1. Sn$_{2}$Ge$_{3}$ in Cm, +1.5% biaxial strain parallel to (001): PET-MAD-S 1.6 (machine-learned potential) E$_{strained}$ − E$_{unstrained}$ 3.486 meV per atom, avg. in-plane stress (+ = tension) 1.316 GPa
2. monoclinic nickel tungsten oxide: SevenNet-l3i5 (machine-learned potential) (remark: not the ground state) minimum optical phonon frequency ω$_{min}$ at the Γ point (imaginary modes negative) 94.17 1/cm
3. GaAl$_{5}$PSb$_{4}$As in Pm, +1.5% (100) biaxial strain, out-of-plane dimension fixed: DFT-PBE hole effective mass m$_{h}$* harmonically averaged over directions 0.139 m0, E$_{strained}$ − E$_{unstrained}$ 4.938 meV per atom, avg. in-plane stress (+ = tension) 1.896 GPa
4. TaNi3GeSi3 in Pm, +0.75% biaxial strain in the (001) plane: DFT-PBE density of electronic states g(E) within roughly 0.2 eV on either side of the Fermi level 0.427 states/eV per atom, E$_{strained}$ − E$_{unstrained}$ 1.098 meV per atom, avg. in-plane stress (+ = tension) 1.529 GPa
5. Sr3Hf2SnO9 in P4/mmm: DFT-PBEsol V/N 13.6 Å3/atom
6. lithium manganese dioxide (LiMnO$_{2}$) in P$\bar{1}$, -1.5% biaxial strain parallel to (001): DFT (r2SCAN) net magnetic moment μ 0.00 Bohr magnetons per atom
7. zinc aluminum selenide (ZnAl$_{2}$Se$_{4}$), 2D sheet: DFT-PBE (remark: without LO-TO splitting) highest Γ-point phonon frequency 457 1/cm
8. 4H-zinc monosulfide, +0.8% biaxial strain parallel to (0001): DFT-PBEsol minimum optical phonon frequency ω$_{min}$ at the Γ point (imaginary modes negative) 55.11 1/cm, average ε$_{∞}$ 6.033, isotropically averaged refractive index n(λ → ∞) 2.456, Δn (n$_{e}$ − n$_{o}$) -0.001; vs experiment: unstrained ZnS (phase not stated): electronic permittivity = 5.13; unstrained ZnS (sphalerite, F-43m): refractive index = 2.368 (visible); unstrained ZnS (wurtzite, P63mc): size of the birefringence = 0.004 (single crystal, at 1400 nm)
9. RuAl$_{5}$Cu in P$\bar{6}$m2: SevenNet-l3i5 (machine-learned potential) (remark: without LO-TO splitting) highest Γ-point phonon frequency 435 1/cm
10. PtFe$_{3}$ in P4/mmm, at the lattice parameters of MnFe$_{3}$: DFT-PBEsol minimum optical phonon frequency ω$_{min}$ at the Γ point (imaginary modes negative) 172.1 1/cm
11. PbSnAs$_{2}$ in R3m: PBE+D3(BJ) (remark: doubtful: the gap is so narrow that the bands may be crossed or inverted) theoretical band gap E$_{g}$ 0.12 eV
12. bismuth scandium oxide (BiScO$_{3}$) in R3c: hybrid DFT (HSE06) theoretical band gap E$_{g}$ 4.21 eV
13. HfWN$_{2}$ in P$\bar{6}$m2, at 8 gigapascals: DFT-PBEsol minimum optical phonon frequency ω$_{min}$ at the Γ point (imaginary modes negative) 108.2 1/cm
14. Ag$_{2}$NiSn in Pm: SevenNet-0 (machine-learned potential) polycrystalline shear modulus in the Voigt-Reuss-Hill approximation 10.17 GPa, aggregate Young's modulus Y (VRH) 29.23 GPa, Poisson's ratio ν$_{H}$ in the Hill approximation 0.437, aggregate compressional wave velocity V$_{P}$ 3.118 km s⁻¹, polycrystalline shear wave velocity 1.045 km s⁻¹, Debye temperature from elastic constants 136.3 K
15. Ga$_{2}$AlN$_{3}$ in Cmc2$_{1}$, -1.6% biaxial strain parallel to (001): MACE-MPA-0 (machine-learned potential) V/N 11.1 Å3/atom
16. HfNbCSi in R3m: SevenNet-l3i5 (machine-learned potential) V/N 14.9 Å3/atom